Calculated properties

Task: estimate the ωB97X-D3(BJ) result for gaseous Ti(SiMe3)Cl3⁺ (doublet, rearranged, cation of: trichloro(trimethylsilyl)titanium).
Answer: titanium–silicon distance 3.155 Å and shortest titanium–chlorine distance 2.163 Å

Task: estimate the ωB97X-D3(BJ) result for gaseous Ti(SiCl3)Cl3 (name: trichloro(trichlorosilyl)titanium).
Answer: titanium–silicon distance 2.498 Å, distance from central Ti to ligand Cl 2.160 Å, Cl–Ti–Cl valence angle 119 degrees and θ(Cl–Ti–Si) 97 degrees